Calculated properties

## polar Pca2₁ HfO₂ containing Sc on 6.25% of cation sites together with compensating O-site vacancies on 1.56% of O sites, (111) film at +1% biaxial strain, one quasi-random Hf30Sc2O63 cell, uniform polarization reversal through the tetragonal structure
DFT-LDA results
remark: not checked against measurements; the tetragonal structure is distorted
ferroelectric switching energy barrier: 57.9 meV per formula unit
ΔE between final and initial polarization states, E_final − E_initial, with dopants kept on their original sites: 6.3 meV per formula unit
P_sp (half the switching charge along c): 50.9 μC/cm²

## 4H-silicon carbide, beryllium at the silicon position (Be_Si), 4H polytype, charge 0, C1 symmetry, local vibrational mode: the highest of 2, mainly a stretch of C-Be, in a phonon gap
r²SCAN results
remark: the ground state's spin is unsure
squared amplitude of the normalized mass-weighted eigenvector on a C atom 1.78 Å from the defect Be: 0.56
kinetic energy distribution (KED) fraction for the Be atom in the defect: 0.22
tilt of the defect Be atom's oscillation direction away from the c-axis: 1 deg